DFT (PBEsol) run on Al1 Cu1 Sr2 (R3m) finished: average volume per atom = 32.9 Å3/atom
DFT (PBEsol) run on Ca1 Ge1 Pd3 (P4mm) finished: lowest zone-center optical phonon frequency (negative if imaginary) = 97.98 cm⁻¹, ρ_ph(300 K) in the ab plane = 10.60 μΩ cm, e-ph resistivity at room temperature (I ∥ c) = 6.888 μΩ cm, e-ph coupling constant = 0.165, average distance an electron travels between collisions at room temperature = 23.30 nm
DFT (PBEsol) run on Zn2HgSeTe2 (Cm) (remark: doubtful: the gap is so narrow that the bands may be inverted) finished: hole effective mass (harmonic mean over directions) = 0.070 m₀
GFN1-xTB (tight binding) run on Al4P2AsSb (R3m), at 8 GPa finished: average volume per atom = 20.3 Å3/atom
DFT (r2SCAN) run on CsInW2O8 (P-3m1), -1% biaxial strain in the (10-10) plane finished: lowest zone-center optical phonon frequency (negative if imaginary) = -40.95 cm⁻¹, average ε_∞ = 2.719, polarization-averaged long-wavelength refractive index = 1.649
DFT (PBEsol) run on Ir1 Rh2 Ti3 (P4/mmm) finished: density of states within about 0.2 eV of the Fermi energy = 1.141 states/eV per atom, Hill shear modulus = 67.70 GPa, Hill Young's modulus E_H = 184.4 GPa, elastic modulus C11 = 339.7 GPa, elastic modulus C12 = 156.1 GPa, elastic modulus C13 = 173.1 GPa
DFT (PBEsol) run on Pd1 Si2 Zr2 (Immm) finished: lowest zone-center optical phonon frequency (negative if imaginary) = 138.2 cm⁻¹
PET-MAD-S 1.6 (machine-learned potential) run on Ti2TaCu6 (P6/mmm) finished: bulk modulus B = 138 GPa
MACE-MPA-0 (machine-learned potential) run on Cu1 Mg1 Na1 Se2 (P2/c) (remark: without LO-TO splitting) finished: highest-frequency Γ mode without LO–TO splitting = 317 cm⁻¹
rMS-RPBEl run on Ir2 Nb1 (I4/mmm) finished: average volume per atom = 15.6 Å3/atom
hybrid DFT (HSE06) run on Cu4 In1 La1 (F4̄3m), +1% biaxial strain parallel to (001) finished: calculated E_g^dir = 0.588 eV, E_strain = 1.236 meV/atom, mean in-plane normal stress in the tension-positive convention = 1.146 GPa
BEEF-vdW run on Br1 Cs2 Hg1 (Cmcm) finished: formation enthalpy = -1.09 eV/atom
DFT (LDA) run on Al3 As2 P1 (P3m1), under biaxial strain of +2.4% in the (0001) plane, other dimensions fixed finished: calculated E_g^dir = 1.787 eV
PBEsol+DMFT run on TaMoSi4C6 (P3m1) finished: calculated band gap = 0.00 eV
PET-MAD-S 1.6 (machine-learned potential) run on Cd2 Mg3 S3 Se2 (R3m) finished: elastic modulus C44 = 16.18 GPa, Hill-averaged Poisson ratio = 0.348, longitudinal wave speed c_L in a polycrystal = 4.638 km s⁻¹, transverse acoustic velocity v_T in polycrystalline form = 2.237 km s⁻¹, Debye temperature from elastic constants = 255.8 K
OFR2 run on Co2 Fe1 N1 Pd1 (P4/mmm), +1.12% shear, axes [110] and [001] finished: density of states within about 0.2 eV of the Fermi energy = 0.655 states/eV per atom, spin polarization P close to the Fermi level = -60.21 %, maximum spin magnetic moment on a single atom = 2.782 μB, E_strain = 0.420 meV/atom, shear stress τ = 0.889 GPa
MS-B86bl run on As1 Cu2 Na1 Te4 (I4̄2m) (remark: doubtful: the gap is so narrow that the bands may be inverted) finished: electron effective mass m* = 0.06 m₀
SevenNet-l3i5 (machine-learned potential) run on L12 Pt₃Ag (Pm3̄m), under biaxial strain of +2.4% in the (001) plane, other dimensions fixed (remark: without LO-TO splitting) finished: highest-frequency Γ mode without LO–TO splitting = 152 cm⁻¹
DFT (PBEsol) run on Pt3 Sc2 Zn1 (P3̄m1) finished: density of states within about 0.2 eV of the Fermi energy = 0.510 states/eV per atom, elastic modulus C11 = 213.3 GPa, elastic modulus C12 = 142.4 GPa, elastic modulus C13 = 115.0 GPa, elastic modulus C33 = 251.4 GPa, elastic modulus C44 = -7.90 GPa
PET-OMAD-S (machine-learned potential) run on Cd1 Hg1 Se5 Zn3 (Imm2) (remark: without LO-TO splitting) finished: highest-frequency Γ mode without LO–TO splitting = 225 cm⁻¹
AM05 run on Mo1 V4 (R3̄m), 12 GPa finished: density of states within about 0.2 eV of the Fermi energy = 1.282 states/eV per atom
DFT (PBEsol) run on low-temperature orthorhombic sodium cyanide (Pmmn) finished: calculated E_g^dir = 5.183 eV
DFT (r2SCAN) run on Pd3 Pt1 W2 (Pmm2) finished: average volume per atom = 14.9 Å3/atom
TM run on Cu1 O4 Sr2 (I4/mmm) finished: calculated band gap = 0.00 eV
hybrid DFT (HSE06) run on Al1 As3 Ga3 N1 (Pmm2) (remark: doubtful: it includes the strain energy of another functional's geometry) finished: formation enthalpy = -0.41 eV/atom
r2SCAN+SOC run on LaZn4In (Cmmm) finished: density of states within about 0.2 eV of the Fermi energy = 0.302 states/eV per atom
HISS run on Au1 N1 Ti3 (Pm3̄m), +2% biaxial strain parallel to (001) finished: calculated band gap = 0.00 eV
PBEsol+DMFT run on ordered Fe₂Sb₀.₇₅As₀.₂₅ (I4mm) finished: largest lasting magnetic moment of any d shell in the paramagnetic regime = 2.433 μB, maximum equal-time d-shell moment = 2.671 μB
DFT (r2SCAN) run on C1 Si1 Ti1 V1 (Pmm2) finished: average volume per atom = 12.6 Å3/atom
DFT (r2SCAN) run on ScTe2 (C2/m) finished: calculated band gap = 0.00 eV
GLLB-SC run on aluminum nitride (Fm3̄m) finished: calculated band gap = 7.78 eV [observed: AlN (adamantine, P63mc): band gap 6.2 eV (300 K)]
DFT (r2SCAN) run on Bi1 Lu1 O8 V2 (I4̄m2) finished: hole effective mass (harmonic mean over directions) = 1.278 m₀, Hill shear modulus = 48.12 GPa, Hill Young's modulus E_H = 129.2 GPa, highest zone-center phonon frequency of the computed cell = 898.7 cm⁻¹, energy of mixing ΔE_mix (reference states: BiVO₄ and LuVO₄, both in space group I41/amd) = 10.36 meV/atom, Hill-averaged Poisson ratio = 0.343